## amorphous In-Ga oxide (In:Ga = 2:1), O atom (bonded to 2 In and 1 Ga at 1.85 to 2.15 Å) (the higher in coupling of 2 such), defect-free, quenched sample 2
LAK on r2SCAN geometries results
remark: such values missed their lab check; a learned potential made the glass
quadrupole coupling C_Q of ¹⁷O: 5.62 MHz

## one Cs atom on free-standing monolayer 1H-WS2 with two neighbouring empty S columns
RPBE on r2SCAN+rVV10 geometries results
remark: the same calculation in r2SCAN+rVV10 missed its lab check
binding energy (at its deepest site, against the free atom, positive if bound): 2.46 eV
energy relative to the free atom (at the transition state for passing through): 5.47 eV
energy relative to an adatom on the pristine sheet (at its deepest site): -1.57 eV
energy relative to an adatom on the pristine sheet (at the transition state for passing through): 6.36 eV

## gaseous MoH2Cl4, name: tetrachlorodihydridomolybdenum
binary-encounter-Bethe (BEB) theory on Hartree-Fock orbitals with an ωB97M-V threshold results
remark: not checked against measurements; Hartree-Fock's electronic state may differ from DFT's
electron-impact ionization rate coefficient (Maxwellian electrons, kT = 2 eV): 2.4e-16 m³/s
electron-impact ionization rate coefficient (Maxwellian electrons, kT = 3 eV): 2.5e-15 m³/s
electron-impact ionization rate coefficient (Maxwellian electrons, kT = 5 eV): 1.9e-14 m³/s
electron-impact ionization rate coefficient (Maxwellian electrons, kT = 10 eV): 1.1e-13 m³/s

## wurtzite AlN alloyed with In at 4.17% of the cation sites, fully relaxed, single Al46In2N48 SQS, single domain
DFT (PBEsol) results
remark: not checked against measurements
elastic constant C11: 368 GPa
elastic constant C12: 134 GPa
elastic constant C13: 106 GPa
elastic constant C33: 350 GPa
elastic constant C44: 107 GPa

## corundum (Al2O3), P at the Al position, charge state 0, defect concentration 1×10²⁰ cm⁻³, orientational average
PBEsol (partly with r2SCAN force constants) + T-matrix and Boltzmann transport results
remark: the same calculation in r2SCAN missed its lab check
lattice thermal conductivity at 200 K: 48.3 W/(m K)
lattice thermal conductivity at 400 K: 21.2 W/(m K)
lattice thermal conductivity at 600 K: 14.3 W/(m K)

## 4H-SiC (space group P63mc), O on C's site next to a vacancy of C, 4H polytype, charge +1, spin 1/2, on the hexagonal site of C and the quasi-cubic site of C, about Cs symmetry, nucleus: Si with 4 C at 1.88 to 1.93 Å, 3.12 Å from the atom with the most spin, mean of 2 alike
r2SCAN on HSE06 geometries results
net spin on the atom (in its Voronoi cell): 0.005 electrons

## wurtzite AlN alloyed with Lu at 16.7% of the cation sites, (0001) film, biaxial strain ε = 0%, one quasi-random cation arrangement in an Al40Lu8N48 cell
r2SCAN meta-GGA results
remark: the same calculation in r2SCAN+rVV10 missed its lab check
optical permittivity perpendicular to c: 4.61
optical permittivity along c: 4.79

## gas-phase reaction H2O + Si(NH2)4 → NH3 + Si(OH)(NH2)3, second reactant: a molecular model of an amino group; surface modeled: silicon nitride
PW6B95-D3(BJ)//ωB97X-D3(BJ) results
remark: not checked against measurements
reaction enthalpy at 298 K: -45.6 kJ/mol

## Ge-I, pair made of a single vacancy and a single vacancy, at the measured lattice, charge -1, spin 1/2, about Cs symmetry, nucleus: Ge with 4 Ge at 2.45 to 2.50 Å, 2.5 Å from the atom with the most spin, mean of 2 alike, the higher in isotropic coupling's size of 2 such
HSE06 hybrid DFT results
remark: this charge is never the stable one; may be spin-contaminated; the isotropic part lacks core polarization
principal ⁷³Ge hyperfine value (smallest in size): -13.6 MHz
principal ⁷³Ge hyperfine value (middle in size): -14.3 MHz
principal ⁷³Ge hyperfine value (largest in size): -22.5 MHz

## gaseous IrO(acac)(CO), acac: acetylacetonate
PW6B95-D3(BJ)//ωB97X-D3(BJ) results
remark: the singlet is spin-contaminated, so the true gap may be twice this; strong spin-orbit coupling is left out
energy of the singlet relative to the triplet: 25.2 kJ/mol

## a shorted capacitor of wurtzite AlN (0001) between SrO-ended SrIrO3(001) electrodes, 8 cation planes thick, cubic perovskite SrIrO3 strained to fit the film, abrupt single-domain model
LDA on r2SCAN+rVV10 geometries results
remark: the same calculation in r2SCAN+rVV10 missed its lab check; an electrode reconstructed; carriers spilled into the film in r2SCAN+rVV10, so barriers and fields reflect a pinned band edge, not the interface; includes any change in the interface's bonding
change in the electron barrier on polarization switching (pointing away from the electrode minus toward it): 2.77 eV

## CCN(ads) → C2(ads) + N(ads) on Al-terminated γ-TiAl(110)
rev-vdW-DF2 results
remark: this method missed its lab check
activation barrier from the adsorbed reactant: 0.54 eV